According to rev-vdW-DF2//r2SCAN+rVV10, the reaction Hf(NEtMe)4 → Hf(NEtMe)3* + NEtMe* (Hf(NEtMe)4 = tetrakis(ethylmethylamido)hafnium) at a full inhibitor layer of aniline (bound by aniline → C6H6N* + ½ H2; 2.7 per nm²) on clean tungsten (110) surface (1.48 nm² supercell) (remark: not checked against measurements; from a constrained structure, not a true saddle; the inhibitors move aside, over an unknown barrier) has a transition-state energy relative to the separated reactants of 2.67 eV, a reaction barrier from the adsorbed state of 3.55 eV and an inhibitor-induced shift in transition-state energy (inhibited minus uninhibited surface, each at its best site) of 5.37 eV.
At the ωB97M-V//r2SCAN+rVV10 level, the reaction F* + Hf(MeCp)2Me(OMe) → OMe* + Hf(MeCp)2MeF (Hf(MeCp)2Me(OMe) = methoxo(methyl)bis(methylcyclopentadienyl)hafnium) on amorphous SiO2 with 4.1 F per nm² (1.45 nm² cell) (remark: r2SCAN+rVV10 missed its lab check on barriers; a higher saddle may lie on the way; an unconfirmed saddle; one patch of a glass that a learned potential made; the slab has a lower form) shows a transition-state energy relative to the separated reactants of -0.40 eV.
According to optB88-vdW//r2SCAN+rVV10, the reaction O-[C4H12NSi]* + WCl5 → O-WCl4* + [C4H12NSi]Cl at a full inhibitor layer of bis(dimethylamino)dimethylsilane (bound by SiMe2(NMe2)2 + H* → SiC4H12N* + C2H7N; 1.8 per nm²) on amorphous Al2O3 with 7.2 OH per nm² (1.11 nm² cell) (remark: not checked against measurements; from a constrained structure, not a true saddle; one patch of a glass that a learned potential made; the slab has a lower form; the true top may be higher) has a transition-state energy relative to the separated reactants of -0.63 eV.
According to optB88-vdW//r2SCAN+rVV10, the reaction Ru(tmm)(CO)3 → Ru(tmm)(CO)3* (between the inhibitors; Ru(tmm)(CO)3 = tricarbonyl(trimethylenemethane)ruthenium) at a full inhibitor layer of (dimethylamino)dimethyl(octyl)silane (bound by SiMe2(nOct)(NMe2) → SiC12H28N* + ½ H2; 1.9 per nm²) on clean ruthenium (0001) surface (1.57 nm² supercell) (remark: not checked against measurements; the top may be a constrained point on the way into the layer) has a transition-state energy relative to the separated reactants of -0.62 eV and a reaction barrier from the adsorbed state of 0.56 eV.
According to r2SCAN+rVV10, the reaction ZnEt2 → ZnEt* + Et* (ZnEt2 = diethylzinc) at a full inhibitor layer of aniline (bound by aniline → C6H6N* + ½ H2; 4.5 per nm²) on TiN(100) (clean surface) (1.78 nm² supercell) (remark: not checked against measurements) has a transition-state energy relative to the separated reactants of 1.24 eV, a reaction barrier from the adsorbed state of 1.75 eV, an inhibitor-induced shift in transition-state energy (inhibited minus uninhibited surface, each at its best site) of 1.17 eV and a reaction energy before product desorption, relative to the separated reactants of 1.16 eV.
According to r2SCAN+rVV10, the reaction C8H17S* + H2O → OctSH + OH* at a full inhibitor layer of 1-octanethiol (bound by OctSH → C8H17S* + ½ H2; 6.1 per nm²) on clean copper (111) surface (1.48 nm² supercell) (remark: this method missed its lab check on layers' densities and losses; a higher saddle may lie on the way; a lower path may exist) has a transition-state energy relative to the separated reactants of 1.14 eV and a maximum barrier from a local minimum on the reaction path of 0.83 eV.
According to ωB97M-V//r2SCAN+rVV10, the reaction HfCl4 → HfCl3* + Cl* at a full inhibitor layer of isopropanol (bound by iPrOH + OH* → C3H7O* + H2O; 5.0 per nm²) on amorphous HfO2 with 6.7 OH per nm² (1.19 nm² cell) (remark: not checked against measurements; from a constrained structure, not a true saddle; one patch of a glass that a learned potential made) has a transition-state energy relative to the separated reactants of 0.41 eV, a reaction barrier from the adsorbed state of 0.94 eV and an inhibitor-induced shift in transition-state energy (inhibited minus uninhibited surface, each at its best site) of 2.96 eV.
At the rev-vdW-DF2//r2SCAN+rVV10 level, the reaction O-H* + Hf(NMe2)4 → O-Hf(NMe2)3* + HNMe2 (Hf(NMe2)4 = tetrakis(dimethylamido)hafnium) at a full inhibitor layer of bis(dimethylamino)dimethylsilane (bound by SiMe2(NMe2)2 + H* → SiC4H12N* + C2H7N; 2.0 per nm²), less one molecule per cell, on OH-terminated a-MoO₃ (4.1 OH/nm²) as a model for molybdenum native oxide (1.46 nm² supercell) (remark: not checked against measurements; from a constrained structure, not a true saddle; its electronic state is in doubt; one patch of a glass that a learned potential made) shows a transition-state energy relative to the separated reactants of -1.32 eV and a reaction barrier from the adsorbed state of 0.28 eV.